Calculated properties

At the RPBE + harmonic transition-state theory on rescaled rev-vdW-DF2 geometries and vibrations level, inward transport of carbon atoms at the (111)-oriented molybdenum surface (carbon at 1.9 atoms per nm², moving from its lowest energy minimum at depths up to 2.15 Å to its lowest at depths of 2.15 to 4.3 Å) (remark: the same calculation in rev-vdW-DF2 missed its lab check) shows a decadic logarithm of the 200 °C rate coefficient in s⁻¹ of -4.5, a decadic logarithm of the 300 °C rate coefficient in s⁻¹ of -1.4 and a decadic logarithm of the 400 °C rate coefficient in s⁻¹ of 0.7.